TiTaRuCu (P4mm) by PBE → minimum optical phonon frequency ω<sub>min</sub> at the Γ point (imaginary modes negative) 108.3 cm⁻¹